Simulation summary

We ran r²SCAN on an O vacancy with added 2 F near the interface of amorphous Al2O3 on β-Ga2O3(-201) (1.1 Å from interface 1 on the amorphous Al2O3 side) (remark: one site in one model; not checked against measurements) and found that its binding energy (positive if bound) relative to 2 separate atoms of interstitial F 5.2 Å into the amorphous Al2O3 (Fermi level at the CBM of β-Ga2O3) is 4.23 eV. We ran HSE06 on an O vacancy with added 2 F near the interface of Al2O3 on Al0.25Ga0.75N(0001) (Al2O3/Al0.25Ga0.75N interface #2 (N-polar, (000-1)), 1.1 Å on the amorphous Al2O3 side) (remark: one site in one model; a nearby site is lower; a lower state of another sort isn't counted; a lower structure may be missing; not checked against measurements) and found that its binding energy (positive if bound) relative to 2 separate atoms of interstitial F 5.2 Å into the amorphous Al2O3 (Fermi level at the VBM of Al0.25Ga0.75N) is 3.47 eV.